Calculated properties

formula	space group	functional	result	expt.
Al5GaPAs2Sb3	Pm	PBE	mass density 3.961 g cm⁻³; average nearest-neighbor distance ⟨d_NN⟩ 2.510 angstrom; lattice constant a 5.919 angstrom; b lattice parameter 4.207 angstrom; c lattice constant 12.64 angstrom; conventional-cell β 90.07 °	-
Cu₃O₄	Fd3̄m, cubic	PBE	mass density 5.835 g cm⁻³; average nearest-neighbor distance ⟨d_NN⟩ 1.962 angstrom; lattice constant a 8.338 angstrom; mean separation ⟨d⟩ between copper and its 4 closest neighbors 1.987 angstrom	-
WPdSi	P6̄2m, hexagonal	PBEsol	mass density 12.45 g cm⁻³; average nearest-neighbor distance ⟨d_NN⟩ 2.422 angstrom; lattice constant a 6.163 angstrom; c lattice constant 3.872 angstrom; mean separation ⟨d⟩ between silicon and its 3 closest neighbors 2.385 angstrom	-
Cd₄Te₂SeS	P4̄2m, tetragonal	PBEsol	mass density 5.665 g cm⁻³; average nearest-neighbor distance ⟨d_NN⟩ 2.626 angstrom; lattice constant a 6.217 angstrom; c lattice constant 6.188 angstrom; mean separation ⟨d⟩ between selenium and its 4 closest neighbors 2.655 angstrom; mean separation ⟨d⟩ between tellurium and its 4 closest neighbors 2.773 angstrom	-
AlB₃As₄	P4̄3m, cubic	PBE	mass density 4.569 g cm⁻³; average nearest-neighbor distance ⟨d_NN⟩ 2.176 angstrom; lattice constant a 5.072 angstrom; mean separation ⟨d⟩ between boron and its 4 closest neighbors 2.153 angstrom; mean separation ⟨d⟩ between aluminum and its 4 closest neighbors 2.340 angstrom	-
Hf9Ta3In10	C2/m	PBE	mass density 11.31 g cm⁻³; average nearest-neighbor distance ⟨d_NN⟩ 2.957 angstrom; lattice constant a 16.86 angstrom; b lattice parameter 9.742 angstrom; c lattice constant 5.895 angstrom; conventional-cell β 90.37 °	-
LaSn₂Pb	P4/mmm, tetragonal	PBE	mass density 8.373 g cm⁻³; average nearest-neighbor distance ⟨d_NN⟩ 3.444 angstrom; lattice constant a 4.877 angstrom; c lattice constant 4.865 angstrom; mean separation ⟨d⟩ between tin and its 12 closest neighbors 3.446 angstrom; mean separation ⟨d⟩ between lead and its 12 closest neighbors 3.446 angstrom	-
Al3Ga3As4Sb2	Cm	PBE	mass density 4.483 g cm⁻³; average nearest-neighbor distance ⟨d_NN⟩ 2.518 angstrom; lattice constant a 7.231 angstrom; b lattice parameter 12.52 angstrom; c lattice constant 7.231 angstrom; conventional-cell β 109.5 °	-
CoNi3Si8	Pm-3m	PBE	mass density 4.825 g cm⁻³; average nearest-neighbor distance ⟨d_NN⟩ 2.330 angstrom; lattice constant a 5.409 angstrom; mean separation ⟨d⟩ between nickel and its 8 closest neighbors 2.348 angstrom; mean separation ⟨d⟩ between cobalt and its 8 closest neighbors 2.323 angstrom	-
GaS	Pnnm	PBEsol	mass density 4.219 g cm⁻³; average nearest-neighbor distance ⟨d_NN⟩ 2.326 angstrom; lattice constant a 4.597 angstrom; b lattice parameter 9.582 angstrom; c lattice constant 3.638 angstrom; mean separation ⟨d⟩ between gallium and its 4 closest neighbors 2.372 angstrom	GaS (P63/mmc): density 3.86 g/cm³ (298 K)
ordered Ge₀.₂Si₀.₈C	R3m, rhombohedral	PBEsol	mass density 3.794 g cm⁻³; average nearest-neighbor distance ⟨d_NN⟩ 1.898 angstrom; mean separation ⟨d⟩ between germanium and its 4 closest neighbors 1.949 angstrom	-
Pt₃CoSi₄	P2₁/m, monoclinic	PBEsol	mass density 11.23 g cm⁻³; average nearest-neighbor distance ⟨d_NN⟩ 2.357 angstrom; lattice constant a 5.389 angstrom; b lattice parameter 3.518 angstrom; c lattice constant 11.80 angstrom; conventional-cell β 90.21 °	-
Mg₂Cd₂Zn₃HgTe₈	Cm, monoclinic	r2SCAN	mass density 5.437 g cm⁻³; average nearest-neighbor distance ⟨d_NN⟩ 2.706 angstrom; lattice constant a 12.79 angstrom; b lattice parameter 8.992 angstrom; c lattice constant 8.984 angstrom; conventional-cell β 90.04 °	-
HfZr₂TiO₈	Amm2, orthorhombic	PBEsol	mass density 6.939 g cm⁻³; average nearest-neighbor distance ⟨d_NN⟩ 2.005 angstrom; lattice constant a 3.530 angstrom; b lattice parameter 7.049 angstrom; c lattice constant 10.32 angstrom; mean separation ⟨d⟩ between zirconium and its 4 closest neighbors 2.041 angstrom	-
Al₃SbAs₂	P3m1, trigonal	PBEsol	mass density 3.914 g cm⁻³; mean separation ⟨d⟩ between aluminum and its 4 closest neighbors 2.532 angstrom	-
Al₂B₄P₅N	C222, orthorhombic	r2SCAN	mass density 2.830 g cm⁻³; average nearest-neighbor distance ⟨d_NN⟩ 1.928 angstrom; lattice constant a 4.612 angstrom; b lattice parameter 14.63 angstrom; c lattice constant 4.627 angstrom; mean separation ⟨d⟩ between nitrogen and its 2 closest neighbors 1.718 angstrom	-